Calculated properties

| compound | case | theory | remark | thermodynamically stable charge state for all Fermi levels in the gap of amorphous InGaZnO₄ [e] |
|---|---|---|---|---|
| an O vacancy near the interface of amorphous HfO2 on amorphous InGaZnO4 | 1.8 Å into the amorphous HfO2 from interface 1, at a site bonded to 3 Hf | HSE | one site in one model; shallow levels aren't counted; a lower structure may be missing | 2 |
| Sn substituting for Ga, with H added, near the a-Al₂O₃/a-InGaZnO₄ interface | within non-crystalline InGaZnO₄, 2.5 Å from interface no. 1 | r²SCAN | one site in one model; shallow levels aren't counted; includes a wider rearrangement of the stack | 2 |
| missing O atom near the interface of amorphous SiO₂ with amorphous InGaZnO₄ | within non-crystalline SiO₂, 5.6 Å from interface no. 1 | HSE | one site in one model; shallow levels aren't counted | 2 |